compound	symmetry	case	functional	remark	E_surf [J/m²]	lab value
CoPd2Ni	Pmmm	(110) surface, 6.4 Å film	PET-OMat-S (machine-learned potential)	doubtful: the cells may differ in a second way, such as a distortion that only some of them made, so their differences needn't come from the stated change	1.6	-
hexagonal Cl3La	-	(0001) facet, 8.8 Å thin film	GGA-PBE	-	0.3	-
tetragonal CoNiSi4	P4/mmm	(101) facet, 6.2 Å thin film	GGA-PBE	doubtful: it includes the strain energy of another functional's geometry	1.3	-
layered hexagonal AlN	-	(0001) facet, 6.3 Å thin film	GGA-PBE	-	0.8	-
zinc-blende InAs	F-43m	(110) surface, 17.2 Å film	AM05	doubtful: it includes the strain energy of another functional's geometry	0.5	surface energy 0.43 J/m² (single crystal, (110) face, indentation)
orthorhombic Nb2O5	Pmmn	(010) facet, 12.9 Å thin film	MACE-MPA-0+D3(BJ) (machine-learned potential)	-	0.9	-
tetragonal ordered Sn0.5Si0.5O2	I-4	(100) facet, 5.3 Å thin film	GGA-PBEsol	-	0.6	-
Pb4SnSe5	R-3m	(11-20) surface, 6.4 Å film	GGA-PBE	doubtful: it includes the strain energy of another functional's geometry	0.5	-